Computed values

With HSE06, we obtain for F on O's site next to F on O's site in monoclinic HfO2 in P21/c (charge -1, spin 1/2, on the O site with 3 Hf at a mean 2.08 Å and the O site with 3 Hf at a mean 2.08 Å, about C1 symmetry, nucleus: Hf with 6 O at 2.03 to 2.34 Å, 3.08 Å from the atom with the most spin) (remark: hardly checked against measurements for such a metal; the orbital term is left out, and may be large; the isotropic part lacks core polarization) a ¹⁷⁷Hf HFC principal value A_ii (lowest in magnitude) of -0.80 MHz, a ¹⁷⁷Hf A-tensor eigenvalue of intermediate magnitude of 4.50 MHz and a ¹⁷⁷Hf HFC principal value A_ii (greatest in magnitude) of 15.1 MHz.
Calculations on a Cl atom (bonded to Mo) of intact adsorbed MoO2Cl2 on hydroxyl-covered monoclinic ZrO2(-111) with a bridging OH density of 4.5 × 10¹⁴ cm⁻² (coverage 0.75 per nm²) with r2SCAN ΔSCF on r2SCAN+rVV10 geometries (remark: its lab check passed, but had no case like this; a bond of the surface opens) yield a binding energy E_b of the chlorine 2p3/2 level with respect to the vacuum level of the surface without adsorbates (calibrated to one measured line) of 203.75 eV.
Calculations on tetrakis(dimethylamido)hafnium adsorbed on a full inhibitor layer of aniline (bound by aniline + OH* → C6H6N* + H2O; 2.7 per nm²) on a-TiO2 with a surface OH coverage of 4.1 per nm² (1.46 nm² cell) with transition-state theory on HSE06-D3(BJ)//r2SCAN+rVV10 (remark: not checked against measurements; one patch of a glass that a learned potential made; with estimated vibrations) yield an Arrhenius parameter E_a of molecular desorption at 250 °C of 2.19 eV, a lg(k_des/s⁻¹), molecular desorption, T = 150 °C of -2.5, a lg(k_des/s⁻¹), molecular desorption, T = 250 °C of 2.5 and a lg(k_des/s⁻¹), molecular desorption, T = 350 °C of 5.9.
Calculations on *CHCHCHCO + *O → *CCHCHCO + *OH on Ru(0001) with harmonic transition-state theory on r2SCAN+rVV10//rev-vdW-DF2 (remark: the same calculation in rev-vdW-DF2 missed its lab check on barriers) yield a log10 of the forward rate constant in s⁻¹ at 200 °C, per site at unit coverages of -2.6, a log10 of the forward rate constant in s⁻¹ at 300 °C, per site at unit coverages of 0.2, a log10 of the forward rate constant in s⁻¹ at 400 °C, per site at unit coverages of 2.2 and a log10 of the reverse reaction rate per site in s⁻¹ at unit coverages and 300 °C of 3.2.